{"compound": "lithium chromium hydride (Li3CrH6)", "space_group": "C2/m", "method": "PET-OMat-S (machine-learned potential)", "GH [GPa]": 23.45, "E_Hill [GPa]": 59.61, "VRH Poisson's ratio": 0.271, "polycrystalline P-wave velocity [km/s]": 6.893, "transverse sound velocity vt of the polycrystalline aggregate [km/s]": 3.865, "elastic Debye temperature θD [K]": 631.5}
{"compound": "scheelite-type RbReO4", "system": "biaxial ε∥ = +1%, (100) plane", "method": "GGA-PBEsol", "calculated band gap [eV]": 4.31}